Formula, System, Theory, Remark, ε∞ (E ⊥ c), ε_zz^∞ (z ∥ c)
wurtzite GaN with Ge on 6.25% of the cation sites and compensating vacancies on 2.08% of the cation sites, "stress-free, one quasi-random Ga44Ge3N48 cell", PBEsol, the same calculation in r2SCAN+rVV10 missed its lab check, 5.91, 6.06
w-AlN with 12.5% of the cation sites occupied by Mg and 12.5% by Hf (dopants in fully substituted c-axis columns), "Al₃₆Mg₆Hf₆N₄₈ supercell, cell shape and volume relaxed to zero stress", r2SCAN, the same calculation in r2SCAN+rVV10 missed its lab check, 4.56, 4.78